Calculated properties

Task: estimate the r²SCAN result for $\mathrm{Mg_{In}}$ (site 2 of 3) in ordered In$_{0.375}$Ga$_{0.25}$Al$_{0.375}$As in #16 (sublattice concentration 1/6).
Answer: lattice constant a 5.791 Å, lattice constant b 5.793 Å, lattice constant c 11.78 Å, mean distance from the doped site to its 4 nearest neighbours 2.591 Å and change in volume per atom -0.429 %

Task: estimate the r²SCAN result for the (11$\bar{2}$0) surface plane of Mg$_{3}$TiRh$_{4}$ in #166 (8.7 Å thick).
Answer: work function 4.27 eV

Q: What does PBEsol give for Rb$_{2}$CdF$_{2}$Cl$_{2}$ in #139?
A: The mean electron mass is 0.46 m_e.

Q: What does r2SCAN+SOC give for a neutral Bi vacancy in In5Bi2Te in Fmm2 (32-atom cell)?
A: The density of states within about 0.4 eV of the Fermi level is 0.418 states/eV per atom.

Q: What does LAK give for Sb substituting for Pd in PdNiGe in P4/nmm (1 in 8) (remark: doubtful: it includes the strain energy of another functional's geometry)?
A: The substitution energy is 3.17 eV.

Task: estimate the WC result for ordered Cs$_{3}$PSe$_{2.5}$S$_{0.5}$ in #8.
Answer: mean electron mass 0.65 m_e

Q: What does PBEsol+DMFT give for the (11-20) surface of MoRu2Co in P-6m2 (5.4 Å film)?
A: The largest lasting moment of a d shell in the paramagnet is 1.347 μB, the largest instantaneous moment of a d shell is 1.815 μB and the mass enhancement of the quasiparticles is 2.305.

Task: estimate the PBEsol result for a (100)-oriented slab of LaZn$_{2}$GaAl (~10 Å slab cut parallel to {100} of the tetragonal parent structure, with In occupying the outermost Al sites).
Answer: mean distance to the nearest neighbour 2.664 Å, height between the outermost atoms 9.160 Å and distance from a replaced site to the nearest atom of the rest of the film 2.738 Å

Task: estimate the r²SCAN result for $\mathrm{Sn_{Ta}}$ in TiAl3-type TaPd$_{3}$ (x_Sn = 11.1%).
Answer: density of states within about 0.4 eV of the Fermi level 0.369 states/eV per atom

Q: What does r²SCAN give for a neutral I interstitial in CsCu2Cl2I in P21/m (24-atom cell)?
A: The net spin moment of the cell is 1 μB and the largest spin moment on one atom is 0.270 μB.

Q: What does DD-r2SCANH give for TlGeI$_{3}$ in #62?
A: The calculated widest gap near the Fermi level is 2.804 eV and the calculated gap between filled and empty levels is 2.804 eV.

Task: estimate the r²SCAN result for Sb substituting for Si in YSiO in R-3m (1 in 14).
Answer: lattice constant a 3.788 Å, lattice constant c 25.24 Å, mean distance from the doped site to its 3 nearest neighbours 2.590 Å and change in volume per atom 1.251 %

Q: What does HSE06 give for the (1 1 0) surface plane of TiRuPtAl in #99 (4.4 Å thick)?
A: The work function is 4.67 eV.

Task: estimate the HISS result for the (001) surface of KBH4 in P42/nmc (6.5 Å film).
Answer: ionization energy 8.10 eV

Task: estimate the DD-r2SCANH result for $\mathrm{Vac_{Br}}^{0}$ in CsInBr$_{2}$ in #15 (simulation box of 32 atoms) (remark: doubtful).
Answer: calculated widest gap near the Fermi level 2.316 eV

Task: estimate the PET-OMat-S (machine-learned potential) result for Y$_{2}$IrSi in #38.
Answer: energy of formation -0.88 eV/atom

Q: What does PBEsol give for Y6PbGeC2 in Fm-3m?
A: The energy of formation is -0.63 eV/atom.

Q: What does HSE06 give for B2 VRu?
A: The density of states within about 0.4 eV of the Fermi level is 1.179 states/eV per atom.

Q: What does r²SCAN give for $\mathrm{Co_{Ti}}$ in TiIrSi in #62 (sublattice concentration 1/8)?
A: The lattice constant a is 6.225 Å, the lattice constant b is 3.851 Å, the lattice constant c is 7.176 Å, the mean distance from the doped site to its 11 nearest neighbours is 2.788 Å and the change in volume per atom is -0.823 %.

Q: What does GAM give for $\mathrm{H_{i}}^{0}$ in Ca$_{6}$MoO$_{8}$ in #225 (pure-element reservoirs, 30-atom supercell) (remark: doubtful: it includes the strain energy of another functional's geometry)?
A: The defect formation energy is 0.58 eV.

Q: What does HSE06+D3(BJ) give for a freestanding sheet of Bi$_{2}$Sb$_{3}$GaTe$_{9}$ in #8 (N = 2 layers)?
A: The calculated smallest direct gap is 0.643 eV.

Task: estimate the BEEF-vdW result for CsF$_{2}$ in #139.
Answer: density of states within about 0.4 eV of the Fermi level 0.830 states/eV per atom

Q: What does PBEsol give for the (1 1 0) surface plane of Pt$_{5}$Au$_{4}$ in #139 (12.0 Å thick)?
A: The work function is 5.61 eV.

Q: What does PBEsol give for L12 CrPt3 in Pm-3m?
A: The energy of formation is -0.23 eV/atom.